{"formula": "AlP (space group F-43m) doped with 7.6×10²⁰ cm⁻³ Sn occupying 3.12% of the Al sublattice", "case": "without spin-orbit coupling, periodic arrangement of neutral dopant atoms, undoped bulk r2SCAN cell dimensions", "xc": "HSE06 on r²SCAN geometries", "remark": "this method missed its lab check", "calculated electron-induced band gap change in the pristine host (jellium model, equal carrier density) [eV]": -0.039, "optical mass of the pristine host at the same free-electron density with compensating jellium [mₑ]": 0.403, "unscreened plasma frequency of the undoped host with the same number of electrons in a jellium background [eV]": 1.61}
{"formula": "InAlP2 (P-4m2) with 3.12% of the P sites occupied by C (6.8×10²⁰ cm⁻³)", "case": "ordered alloy, periodic dopants in charge state q = 0, undoped lattice parameters from r2SCAN, w/o SOC", "xc": "LAK on r²SCAN geometries", "remark": "the same calculation in HSE06 missed its lab check", "calculated carrier-induced bandgap shift at matched hole density (undoped host, uniform neutralising background) [eV]": 0.024, "optical effective mass of the undoped host with the same number of holes in a jellium background [mₑ]": 0.705, "unscreened plasma energy of the pristine host with as many holes and a uniform compensating background charge [eV]": 1.15}